{"formula": "polar orthorhombic (Pca21) HfO2 with Sc on 6.25% of the cation sites and Mo on 3.12% of the cation sites", "case": "zero stress, one Hf29Sc2MoO64 special quasirandom structure (SQS)", "xc": "r2SCAN+rVV10", "mean Z* of Sc [e]": 4.05, "mean Z* of Hf [e]": 5.23, "mean Z* of Mo [e]": 6.31, "mean Z* of O [e]": -2.59}